First-principles data

| Formula | Symmetry | Case | Method | Result | experimental value |
|---|---|---|---|---|---|
| TaBiBa$_{2}$O$_{6}$ | P4/mmm, No. 123 | - | SevenNet-0 (machine-learned potential) | volume 16.3 Å³/atom | - |
| ordered ZnHf$_{0.5}$Zr$_{0.5}$O$_{3}$ | P4/mmm, No. 123 | - | PBE | density 5.956 g/cm³; mean distance to the nearest neighbour 2.190 Å; lattice constant a 4.098 Å; lattice constant c 8.242 Å; mean distance from the Zn site to its 12 nearest neighbours 2.907 Å | - |
| ordered Ga$_{0.8}$Al$_{0.2}$As | Imm2, No. 44 | uniaxial strain ε = -1.5% along [100] | HSE06@PBE | calculated smallest direct gap 1.436 eV | Ga0.8Al0.2As (alloy, F-43m): band gap 1.76 eV (film, low temperature, -400 mV bias, photocurrent onset) |
| NiCo$_{2}$Fe$_{3}$ | Cmmm, No. 65 | ε$_{biax}$ = +0.75% in the (010) plane | PBE | magnetic moment 2.06 μB/atom | - |
| cubic cesium tin triiodide | Pm$\bar{3}$m, No. 221 | - | PBE | calculated smallest direct gap 0.204 eV | - |
| AlBN2 | P-62m | at 1 GPa | HSE06@PBE | calculated smallest direct gap 3.844 eV | - |
| AgCoErB$_{2}$ | I$\bar{4}$m2, No. 119 | - | PBEsol | density of states within about 0.2 eV of the Fermi level 2.202 states/eV per atom; spin polarisation near the Fermi level -65.16 %; largest spin moment on one atom 2.605 μB | - |
| ordered SnSi$_{2.5}$Ge$_{2.5}$C | R3m, No. 160 | uniaxial strain ε = +2% along [0001] | PET-MAD-S 1.6 (machine-learned potential) | volume 20.1 Å³/atom | - |
| platinum ditelluride (PtTe$_{2}$) | - | 2D sheet | PBEsol | ionization potential 4.76 eV | - |
| rhombohedral Al4C3 | R-3m | +3% uniaxial strain along [0001], other dimensions held | MACE-MPA-0 (machine-learned potential) | energy relative to the unstrained cell 9.264 meV/atom; uniaxial stress, positive in tension 8.038 GPa | - |
| Fe$_{2}$Ge$_{3}$ | P$\bar{4}$c2, No. 116 | - | LDA | formation energy -0.27 eV/atom | - |
| ReMoS$_{4}$ | R3m, No. 160 | - | vdW-DF-cx | formation energy -0.81 eV/atom | - |